CGe2Si2 (Cm, No. 8) was studied in r2SCAN, where its ΔH_f equals 0.27 eV per atom.
A 2D form of AtLaO (P4/nmm, No. 129) (1-layer-thick film) was studied in r2SCAN+D3(BJ), where its computed smallest valence-to-conduction band gap at the same k-point equals 3.587 eV.
Ti-site Se (Se_Ti) in ilmenite-type zinc metatitanate (R-3, No. 148) (1/8 substitution) was studied in PBEsol+U, where its computed max. energy gap near E_F equals 2.879 eV and its computed energy gap between occupied and unoccupied states equals 2.879 eV. Experimentally, undoped ZnTiO3 (R-3) has a band gap of 3.1 eV.
Cu2Ga2YZr (P-6m2, No. 187) was studied in r2SCAN, where its mean atomic volume equals 17.9 A^3/atom.
Within MGGAC, NO2Ti6 (P-31m, No. 162) is found to have a mean density of states in a window of roughly ±0.2 eV centred on E_F of 0.620 states/eV per atom.
Within HISS, a (001) slab of Ca4FeO5 (I4/m, No. 87) (9.4 Å thick film) is found to have a net magnetic moment μ of 0.40 Bohr magnetons per atom.
CuPbF6 (P-1) was studied in MS0, where its highest spin moment of any atom equals 0.820 Bohr magnetons.
Within r2SCAN-L, Sc substituting for Lu in LuIr3B2 (P6/mmm) (1 in 6) (remark: doubtful: it includes the strain energy of another functional's geometry) is found to have a substitutional energy of 0.31 eV.
Within HSE06, a neutral Te vacancy (site 3 of 4) in Cd3ZnTe4 (Pm) (32-atom cell, from the pure elements) (remark: doubtful: it includes the strain energy of another functional's geometry) is found to have a formation energy E_f of 2.89 eV.
A (110) slab of AlIrRuTi (F-43m, No. 216) (10.7 Å thick film) was studied in LDA (remark: doubtful: it includes the strain energy of another functional's geometry), where its surface energy σ equals 2.95 J m⁻².
phosphonium bromide (PH4Br) (P4/nmm, No. 129) was studied in rev-vdW-DF2, where its computed band-gap energy equals 4.05 eV.
Within r2SCAN+D3(BJ)-ATM, Sn-site Ru (Ru_Sn) in rutile tin dioxide (P4_2/mnm, No. 136) (1/8 substitution) is found to have a total magnetic moment per cell of 2 Bohr magnetons and a highest spin moment of any atom of 1.309 Bohr magnetons.